First-principles data

At the r2SCAN+rVV10 level, PdSe<sub>2</sub>O<sub>5</sub> (C2/c, No. 15) shows a mean Bader charge (Pd) of 0.99 e, a mean Bader charge (Se) of 2.12 e and a mean Bader charge (O) of -1.05 e.
According to r2SCAN, Al<sub>3</sub>IrSc<sub>3</sub>Si<sub>2</sub> (P-62m, No. 189) has a mean Bader charge (Sc) of 1.54 e, a mean Bader charge (Ir) of -4.48 e, a mean Bader charge (Al) of 1.67 e and a mean Bader charge (Si) of -2.56 e.
According to r2SCAN, Sn<sub>3</sub>Pd<sub>2</sub>RhScLa<sub>2</sub> (Amm2, No. 38) has a mean Bader charge (La) of 1.44 e, a mean Bader charge (Sc) of 1.60 e, a mean Bader charge (Rh) of -1.15 e, a mean Bader charge (Pd) of -1.29 e and a mean Bader charge (Sn) of -0.25 e.